First-principles data

We ran RPBE//rev-vdW-DF2 on Mo(NH2)Cl3* + H* → Mo(NH2)Cl2* + HCl* on the Mo/N-terminated β-Mo2N(001) surface (remark: this method puts whole depositions too far uphill) and found that its ΔE of reaction with adsorbates at infinite separation is 1.96 eV. We ran DFT (r2SCAN) on the vacancy–germanium complex (VO–GeAl) in α-Al2O3 (charge -1) (remark: the vacancy's electrons may be shared out unevenly) and found that its net Bader charge of one aluminum atom located 3.3 Å from the centre of the defect is 2.53 e, its net Bader charge of one oxygen atom located 3.3 Å from the centre of the defect is -1.72 e, its net Bader charge of one oxygen atom located 4.5 Å from the centre of the defect is -1.68 e and its net Bader charge of one oxygen atom located 4.9 Å from the centre of the defect is -1.68 e. When the aqueous-phase oxidation of Si(GeH3)(OH)2-GeH3 (a cluster representing SiGe) at the Si-Ge bond by the HO2⁻ ion (3 further explicit waters, etchant at 1 mol/L, multistep oxidation) is calculated with LC-ωPBE-D3(BJ)/SMD//B3LYP-D4 (remark: this method missed its lab check; ωB97M-V's barriers for Ge and SiGe are far above those from measured etch rates), the ΔG‡ at 25 °C (maximum rise in G from the reactants or any prior minimum) is 53.9 kJ/mol and the log10 of the per-bond transition state theory rate in s⁻¹ at 25 °C in 1 M etchant is 3.4. We ran r²SCAN+rVV10//rev-vdW-DF2 on the reaction MoCl5(g) + 9 SiH3Cl(g) → MoSi2(s) + 7 SiCl2(g) + 27/2 H2(g) (remark: this method missed its lab check, putting depositions too far uphill) and found that its reaction energy without zero-point or thermal corrections is 6.64 eV, its Δ_rG at 200 °C, p_i = 1 bar for every gas is -0.21 eV, its Δ_rG at 300 °C, p_i = 1 bar for every gas is -1.47 eV and its Δ_rG at 400 °C, p_i = 1 bar for every gas is -2.75 eV. When the etch step (*O)SiF3 + H2S(g) → *OH + SiF3(SH)(g) (H2S breaking the last Si-O back bond; once the site has reacted with 2 HF) on amorphous SiO2 with a surface OH concentration of 4.1 × 10¹⁴ cm⁻² (at the Si that starts bonded to F at 1.56, F at 1.57, F at 1.57 and O at 1.60 Å, whose 1.60 Å bond breaks, 1.45 nm² cell) is calculated with HSE06-D3(BJ)//r²SCAN+rVV10 (remark: one patch of a glass that a learned potential made; one site of one small amorphous model; the surface is metastable, as it has a lower form), the calculated HOMO–LUMO gap of the thin slab before the step, including surface states is 7.53 eV, the position of the slab's highest filled level prior to reaction, with the vacuum level set to zero is -9.13 eV, the slab LUMO energy vs. vacuum before the reaction step is -1.60 eV, the calculated HOMO–LUMO gap of the thin slab after the step (including surface states, any gaseous product removed) is 7.49 eV, the vacuum-aligned highest occupied level of the product slab, free of gaseous products is -9.10 eV and the slab LUMO energy vs. vacuum after reaction, with any gas-phase product removed is -1.61 eV. When gaseous SiH(NMe2)3⁺ (doublet, cation of: tris(dimethylamino)silane (3DMAS)) is calculated with ωB97X-D3(BJ), the centre-to-ligand Si–H distance is 1.475 angstrom, the minimum center–ligand bond length r(Si–N) is 1.676 angstrom, the longest centre–ligand distance r_max(Si–N) is 1.756 angstrom, the min ∠H-Si-N is 106 deg, the widest H–Si–N angle is 122 deg and the minimum N-Si-N angle is 97 deg. We ran r²SCAN+rVV10 on a Si dangling bond (backed by three Si, a centre of the Pb family) near the interface of Si(110) surface covered with SiO2 (0.9 Å into the Si from interface 1, total charge 0, reaction: Si• + H2O → Si-OH + H) (remark: one path at one site in one model; the bonds that change differ from those named; the released atom ends up bonded, not free; not checked against measurements) and found that its E_a,rev is 0.96 eV. We ran hybrid DFT (HSE06) on P on Si's site in zinc-blende SiGe (F-43m) (an ordered alloy, in its lowest form at each charge) (remark: the same atoms are lower as another defect; not checked against measurements) and found that its relaxation volume for q = +1, E_F at the VBM is -0.9 Å³, its relaxation volume ΔV_rel of the +1 charge state, Fermi energy at the conduction band edge is -3.7 Å³, its dE_f/dε_∥ ((001) biaxial strain, tension positive, charge state +1, E_F = E_VBM) is 6 meV/% and its rate of change of formation energy with axial tensile strain, stress applied along [110] only, charge +1, electron chemical potential at the valence band maximum is 3 meV/%. When the 180° domain wall on the (11-20) plane in wurtzite CuBr (the armchair inversion boundary) is calculated with r²SCAN+rVV10 (remark: not checked against measurements), the ΔP across the domain wall is 60.5 μC/cm2. When GaMe3 adsorbed on 4H-SiC(0001), with one OH on each top Si atom (coverage 1.02 per nm², intact) is calculated with r²SCAN+rVV10 (remark: an idealized termination), the Q_Bader(adsorbate), net is 0.01 e and the vacuum level shift ΔE_vac due to adsorption is 0.19 eV. When an O atom (bonded to 1 Ga and 3 Zn; 2.82 Å from the defect) at an O vacancy holding one H (charge -1; as H on metal; the missing O was bonded to 2 In and 2 Zn; nearest metals Zn at 2.1 Å, In at 2.2 Å, In at 2.3 Å, Zn at 2.3 Å and Ga at 3.4 Å) in a-InGaZnO4 at a low density of 5.24 g/cm³ is calculated with LAK on r²SCAN geometries (remark: such values missed their lab check; a learned potential made the glass; it may ionize in a larger cell; metals trap two of the electrons, and in HSE06 such forms are almost never as stable as charge +1), the oxygen-17 quadrupolar coupling C_Q is -2.84 MHz. When H loss from cyclo[CH(O)CHCHCHCH]* to the surface, giving cyclo[CCHCH(O)CHCH]* + H*, on Ru(10-11) is calculated with rev-vdW-DF2 (remark: not checked against measurements), the ΔE of reaction with adsorbates at infinite separation is -0.06 eV.